Calculated properties

isolated Ni adatom at the A-type step (square microfacet) of Hf(0001) by PBEsol -> energy at the step's foot relative to the terrace -0.640 eV
a single Co adatom at a close-packed step of Pd(100) by r2SCAN+rVV10 (remark: the slab's magnetism may be an artefact) -> energy at the step's foot relative to the terrace -0.342 eV
a single Au adatom at a B step (with a triangular microfacet) of Pt(111) by r2SCAN+rVV10 (remark: the slab's magnetism may be an artefact) -> energy at the step's foot relative to the terrace -0.728 eV
isolated Bi adatom at the B-type step (triangular microfacet) on Ag(111) by RPBE -> energy at the step's foot relative to the terrace -0.466 eV
a single Ru adatom at a B step (with a triangular microfacet) of Re(0001) by PBEsol -> energy at the step's foot relative to the terrace -0.769 eV
a single In adatom at a B step (with a triangular microfacet) of Al(111) by RPBE -> energy at the step's foot relative to the terrace -0.354 eV
isolated Bi adatom at the B-type step (triangular microfacet) on Au(111) by r2SCAN+rVV10 -> energy at the step's foot relative to the terrace -0.548 eV
single magnesium adatom at a close-packed step of V(110) by r2SCAN+rVV10 (remark: the program warned about an electronic state) -> energy at the step's foot relative to the terrace -0.193 eV
single tantalum adatom at a close-packed step of Ir(100) by r2SCAN+rVV10 -> energy at the step's foot relative to the terrace -0.382 eV
isolated In adatom at the B-type step (triangular microfacet) on Cu(111) by r2SCAN+rVV10 -> energy at the step's foot relative to the terrace -0.605 eV
isolated Ru adatom at the A-type step (square microfacet) of Mg(0001) by r2SCAN+rVV10 (remark: the adatom is metastable, as it's lower once it enters or rearranges the surface) -> energy at the step's foot relative to the terrace -1.250 eV
a single Nb adatom at a close-packed step of Ta(110) by r2SCAN+rVV10 (remark: the program warned about an electronic state; the slab's magnetism may be an artefact) -> energy at the step's foot relative to the terrace -1.246 eV